c-BN, Mn_B center, charge +1, spin 1/2, about D2d symmetry, nucleus: B with 4 N at 1.56 to 1.57 Å, 3.62 Å from the atom with the most spin, mean of 2 alike / r2SCAN on HSE06 geometries (remark: in a test radical the isotropic part was over 25% off the all-electron value) / isotropic ¹¹B hyperfine coupling constant: 0.39 MHz / A_dip(¹¹B) (A∥ = A_iso + 2A_dip): 0.62 MHz
one Re atom on suspended single-layer 1H-NbS2 with two vertically aligned S vacancies, one per face, activated state for permeation through the membrane / rev-vdW-DF2 / distance from the sheet's mid-plane: 0.52 Å / QTAIM charge of Re: -0.21 e / atomic moment of rhenium by Hirshfeld analysis: 0.00 Bohr magnetons / spin moment of the whole cell (N↑ − N↓): 0.0 Bohr magnetons / nearest-neighbour Re–Nb distance: 2.41 Å / nearest-neighbour Re–S distance: 2.42 Å
LiTaO3 in R3c, decohesion between adjacent (01-12) planes, LiNbO3 structure, interlayer spacing of 1.03 Å at the cleavage plane before separation, one face Li-terminated and the other O-terminated / HSE06 on r2SCAN geometries (remark: not checked against measurements; may depend on the slab's thickness) / Griffith work of fracture after relaxation in a 1×1 in-plane cell (both fracture surfaces together): 2.02 J/m2
reaction [CH3][N]1[SiH]2[N]([CH3])[C]12[CH3]* → cyclo[C(CH3)(NCH3)N(CH3)SiH]* on Co(0001) / optB88-vdW//rev-vdW-DF2 (remark: the same calculation in rev-vdW-DF2 missed its lab check; the path may rise further; it probably has a faster way to split; only an estimate, as no saddle converged; further bonds break past the saddle) / activation energy from the adsorbed reactant: 1.01 eV / apparent activation energy relative to the gas-phase reactant: -2.32 eV
the aqueous cleavage of the Ge-Si bond of GeH(SiH3)2-SiH3 (a cluster model of SiGe) by OH⁻ with N(CH3)4⁺, 3 further explicit waters, etchant at 1 mol/L, its parts already together, direct path with no adduct / r2SCAN-D4/SMD//B3LYP-D4 (remark: this method missed its lab check; ωB97M-V's barriers for Ge and SiGe are far above those from measured etch rates) / overall free-energy barrier ΔG‡ (25 °C, largest climb from the reactants or any earlier minimum): 119.3 kJ/mol / base-10 logarithm of the per-bond Eyring rate in s⁻¹ at 25 °C and a pre-associated etchant concentration of 1 mol L⁻¹: -8.1
aqueous-phase reaction SiH3-SiH3 + HF2⁻ (Si–Si cleavage, Si cluster model), 2 extra explicit H2O, [etchant] = 1 M, associative pathway / ωB97M-V/SMD//B3LYP-D4 (remark: this method missed its lab check; no saddle was found, so a constrained structure stands in for it) / ΔEel(TS2, Si–Si cleavage) vs. separated reactants: 57.2 kJ/mol
α-Al2O3, (C_O–Si_Al) defect complex, charge +2, spin 1/2, about C1 symmetry, nucleus: Al with 5 O at 1.84 to 1.98 Å and 1 C at 2.09 Å, 2.09 Å from the atom with the most spin / HSE06 (remark: the isotropic part lacks core polarization) / ²⁷Al Fermi contact coupling A_iso: 29.7 MHz / b(²⁷Al) = (A∥ − A_iso)/2: 6.21 MHz
ZrSiO4 in I4_1/amd, (Al_Si–v_O) defect complex, charge 0, spin 1/2, about Cs symmetry, nucleus: Zr with 7 O at 2.07 to 2.25 Å, 3.69 Å from the atom with the most spin / PBEsol on HSE06 geometries / ⁹¹Zr quadrupole coupling constant CQ: -43.9 MHz / Voronoi spin population of the atom: 0.176 electrons